At the r²SCAN level, MgZnAs2 (space group Pca21, No. 29) shows a computed band gap of 0.7 eV.
At the r²SCAN level, Hf3Pb2N2 (space group R-3m) shows a computed band gap of 0.0 eV.